Computed values

compound	space group	case	functional	calculated bandgap [eV]
AgIn2AsS2	I-4m2	-	mBEEF	0.38
LiNaBi2Te4	P2/m	-	WC	1.03
TiVInC	P63mc	-	hybrid DFT (HSE06)	0.00
MgAuSn2	Cmcm	-	HSEsol	0.00
Hf4NbS8Te2	P3m1	-	PBEsol+DMFT	0.00
Cd3ZnS2Te2	R3m	-	HISS+SOC	0.99
MgZn3STe3	Amm2	-1% uniaxial strain along [100]	evGW0@r2SCAN	1.76
Sn4Se3Te5	-	isolated sheet	r2SCAN+rVV10	0.00